* HgZnO2 [R-3m]: r²SCAN (remark: the crystal is unstable) energy to release solid Zn 3.04 eV per Zn atom